DFT results

At the r²SCAN+rVV10 with independent particles and HSE06's gap, where absorption reaches 1 per μm level, RbLaTe4 (P4/nbm) (gap: HSE06, wavelength: 589, thickness: 500) (remark: by direct transitions alone, 0.91 eV above the indirect gap) shows a photon energy at which absorption reaches 1 per μm of 1.91 eV. At the r²SCAN level, SrCu2O3 (#123) shows a net moment of 0.11 μB/atom. According to r²SCAN+U, Mn3Pd2F10 (#136) has an energy of formation of -2.34 eV/atom. At the HSE06+D3 level, bismuth telluride iodide (#156) shows a calculated band gap of 1.56 eV. Experimentally, it has an optical gap of 0.45 eV (295 K, indirect edge, includes energy of participating phonon, absorption edge).